tetragonal SrMg2Sb2 in I4/mmm, tetragonal
functional: MN15-L
median optical transition energy: 3.210 eV

CuAlO2 in R-3m
functional: LAK
median optical transition energy: 7.679 eV

tetragonal RbK2CuSe2 in I4/mmm, tetragonal
functional: SCAN+rVV10
median optical transition energy: 5.480 eV

Cs2TiTeO6 in Fm-3m
functional: mBEEF
median optical transition energy: 4.520 eV